| compound | symmetry | case | functional | minimum Ge–Ga interatomic distance in charge state 0 [Å] | Ge displacement from the ideal lattice site, charge state 0 [Å] |
|---|---|---|---|---|---|
| GaAl$_{3}$P$_{4}$ | #215 | Ge at the P position, an ordered alloy | DFT (r2SCAN) | 2.39 | 0.09 |